{"compound": "ScV2O4", "space_group": "I41/amd", "method": "r²SCAN+U", "⟨q_Bader⟩(Sc) [e]": 2.03, "⟨q_Bader⟩(V) [e]": 1.76, "⟨q_Bader⟩(O) [e]": -1.38}
{"compound": "C10H7Br3N2O", "space_group": "P-1, triclinic", "method": "r²SCAN+rVV10", "⟨q_Bader⟩(C) [e]": 0.19, "⟨q_Bader⟩(H) [e]": 0.12, "⟨q_Bader⟩(O) [e]": -0.55, "⟨q_Bader⟩(N) [e]": -0.93, "⟨q_Bader⟩(Br) [e]": -0.11}
{"compound": "NbW", "space_group": "Cmmm", "method": "DFT-r2SCAN", "⟨q_Bader⟩(Nb) [e]": 0.50, "⟨q_Bader⟩(W) [e]": -0.50}
{"compound": "Ac3AgHg2", "space_group": "Cmmm, orthorhombic", "method": "DFT-r2SCAN", "⟨q_Bader⟩(Ac) [e]": 1.44, "⟨q_Bader⟩(Ag) [e]": -1.40, "⟨q_Bader⟩(Hg) [e]": -1.46}